First-principles data

| crystal | system | method | remark | result |
|---|---|---|---|---|
| silicon (Si) | F interstitial complexed with a substitutional Sn impurity (F_i–Sn_Si), charge -1, atom: Si with 1 F at 1.82 Å, 3 Si at 2.36 Å and 1 Sn at 2.61 Å, 1.8 Å from the defect | PBEsol ΔSCF on r²SCAN geometries | such values missed their lab check; one k-point can split like atoms by about 0.3 eV; the frozen core may make Si's shifts 10 to 20% too large | ΔEB(Si 2p) relative to the perfect crystal -0.07 eV |
| model 3 of a 4H-SiC slab with SiO2-covered polar surfaces | Si atom (bonded to 1 F at 1.60 Å and 3 C at 1.87 to 1.89 Å; bonded to the added F; 0.7 Å into the 4H-SiC from the interface at the Si face (0001) of 4H-SiC) at a Si dangling bond (backed by three C) with added F (charge 0; 0.1 Å into the amorphous SiO2 from the interface at the Si face (0001) of 4H-SiC) in a stack | PBEsol ΔSCF on HSE06 geometries | atoms' shifts narrowly missed their lab check; one small model of the interface; the frozen core made Si's shifts 12% too large in test molecules | Si 2p binding energy minus its average over interior sites of the 4H-SiC without the defect 0.73 eV; Si 2p binding energy shift due to initial-state effects, relative to the line averaged over the 4H-SiC interior before the defect is introduced 0.35 eV; Si 2p final-state shift with respect to the mean line in the interior of pristine 4H-SiC 0.38 eV |
| nitrided SiO2 film on the Si(110) substrate | Si atom (bonded to 3 O at 1.60 to 1.62 Å and 1 N at 1.72 Å; 0.9 Å into the amorphous SiO2 from the interface) in a stack | PBEsol ΔSCF on HSE06 geometries | atoms' shifts narrowly missed their lab check; one small model of the interface; the frozen core made Si's shifts 12% too large in test molecules; includes this model's interface dipole | EB − ⟨EB⟩ for Si 2p (average taken inside the Si layer) 2.65 eV; initial-state shift ΔEB of the Si 2p level relative to its mean in the interior of the silicon 1.05 eV; ΔBE(Si 2p) from final-state screening (vs. silicon interior average) 1.60 eV |